DFT results

amorphous SiO2 with 4.1 OH per nm², reaction C2F3O2* + H2 → CF3COOH + H* at a full inhibitor layer of CF3COOH (bound by CF3COOH + OH* → C2O2F3* + H2O; 3.4 per nm²), 1.45 nm² cell / r2SCAN+rVV10 (remark: one patch of a glass that a learned potential made; the slab has a lower form) / QTAIM charge of the reacting Si atom at the transition state: 3.29 e
(0001) face of beta-Si3N4 carrying 6.0 silicon-hydrogen bonds and 6.0 NH groups per square nanometre, reaction Si-H* + MoF6 → Si-F* + MoHF5, 1.50 nm² cell / r2SCAN+rVV10 / QTAIM charge of the reacting Si atom at the transition state: 3.16 e / QTAIM charge of the reacting H atom at the transition state: -0.42 e / QTAIM charge of the reacting Mo atom at the transition state: 3.02 e / QTAIM charge of the reacting F atom at the transition state: -0.75 e
OH-terminated amorphous Al2O3 (7.2 OH nm⁻²), reaction O-[C3H9Si]* + WOCl4 → O-WCl4(O[C3H9Si])* at a full inhibitor layer of (dimethylamino)trimethylsilane (bound by SiMe3(NMe2) + H* → SiC3H9* + C2H7N; 2.7 per nm²), 1.11 nm² cell / r2SCAN+rVV10 (remark: one patch of a glass that a learned potential made; the slab has a lower form) / QTAIM charge of the reacting Si atom at the transition state: 2.97 e / QTAIM charge of the reacting W atom at the transition state: 2.75 e
clean Mo(110) surface, reaction C6H17N2Si* → CH2* + C5H15N2Si* at a full inhibitor layer of bis(dimethylamino)dimethylsilane (bound by SiMe2(NMe2)2 → SiC6H17N2* + ½ H2; 2.0 per nm²), 1.54 nm² cell / r2SCAN+rVV10 / QTAIM charge of the reacting Si atom at the transition state: 2.68 e / QTAIM charge of the reacting C atom at the transition state: -1.17 e